DFT results

DFT-r2SCAN gives lithium incorporated on the platinum sublattice (LiPt) (next to 3 Pt and 3 Te) in monoclinic Pt2Te3 (space group C2/m) (1 in 12) a DOS within ~0.4 eV of E_F of 0.341 states/eV per atom.
DFT-PBEsol predicts that HfPdCuGa (space group F-43m) has a DOS within ~0.4 eV of E_F of 0.374 states/eV per atom.
DFT-HSE06 predicts that neutral palladium on the phosphorus site (PdP) in hexagonal BaPdP (space group P-6m2) (24-atom cell) (remark: doubtful) has a DOS within ~0.4 eV of E_F of 0.324 states/eV per atom.
DFT (LDA) gives phosphorus incorporated on the bismuth sublattice (PBi) (site 2 of 2) in triclinic BaBiO3 (space group P-1) (1 in 6) a DOS within ~0.4 eV of E_F of 0.104 states/eV per atom.
DFT-r2SCAN gives gold incorporated on the silver sublattice (AuAg) in tetragonal Ca2Ag (space group I4/mmm) (1 in 9) a DOS within ~0.4 eV of E_F of 0.790 states/eV per atom.
OFR2 predicts that germanium incorporated on the gallium sublattice (GeGa) in tetragonal TiNbMoGa (space group P4mm) (1 in 8) has a DOS within ~0.4 eV of E_F of 0.528 states/eV per atom.
r²SCAN+rVV10 gives neutral interstitial carbon (C_{i}) in tetragonal Fe3Co4 (space group I4/mmm) (35-atom cell) a DOS within ~0.4 eV of E_F of 0.445 states/eV per atom, a DOS spin polarization near E_F of -36.02 %, a net magnetic moment of the simulation cell (spin only) of 78.16 μ_B and a largest atomic spin magnetic moment of 3.060 μ_B.
r²SCAN+D3(BJ) gives hexagonal Hf3Ti2Ge3 (space group P63/mcm) a DOS within ~0.4 eV of E_F of 0.503 states/eV per atom.
DFT-PBEsol predicts that a neutral Pu vacancy in PuOsB4 (space group Cmmm) (24-atom cell) (remark: not the ground state) has a DOS within ~0.4 eV of E_F of 0.749 states/eV per atom, a DOS spin polarization near E_F of 73.17 %, a net magnetic moment of the simulation cell (spin only) of 12.9 μ_B and a largest atomic spin magnetic moment of 4.033 μ_B.
DFT-PBEsol gives neutral interstitial nitrogen (N_{i}) in rhombohedral Zr4C3P (space group R-3m) (32-atom cell) a DOS within ~0.4 eV of E_F of 0.198 states/eV per atom.
DFT-PBEsol gives monoclinic TaAg3Pt (space group Cm) a DOS within ~0.4 eV of E_F of 0.417 states/eV per atom, a shear modulus (VRH average) of 61.69 GPa, a Young's modulus E in the Hill approximation of 165.3 GPa, a Γ-point frequency of the computational cell's topmost phonon branch of 198.1 cm⁻¹, a ν_H of 0.339 and a longitudinal sound speed in the polycrystalline material of 4.217 km/s.
DFT-HSE06 predicts that Mg2Si (space group P-62m) has a DOS within ~0.4 eV of E_F of 0.172 states/eV per atom.
HISS gives monoclinic In8Sn3 (space group C2/m) a DOS within ~0.4 eV of E_F of 0.392 states/eV per atom.
DFT-PBEsol gives monoclinic FeCoPd4Ni10 (space group C2/m) a DOS within ~0.4 eV of E_F of 1.279 states/eV per atom, a DOS spin polarization near E_F of -52.01 %, a shear modulus (VRH average) of 61.89 GPa, a Young's modulus E in the Hill approximation of 169.2 GPa, a Γ-point frequency of the computational cell's topmost phonon branch of 295.1 cm⁻¹ and a largest atomic spin magnetic moment of 2.728 μ_B.
r²SCAN+SOC predicts that monoclinic Mg2CuPt11Ga2 (space group Cm) (far pair) has a DOS within ~0.4 eV of E_F of 0.624 states/eV per atom.
DFT-HSE06 gives vanadium incorporated on the tungsten sublattice in monoclinic Nb4W2C5 (space group C2) (25% V) a DOS within ~0.4 eV of E_F of 0.316 states/eV per atom.